* Sc₃YS₄ (space group Pm3̄m, No. 221): HSE06 (remark: doubtful: it includes the strain energy of another functional's geometry) formation energy referenced to the Fm3̄m phases of ScS and YS 33.09 meV/atom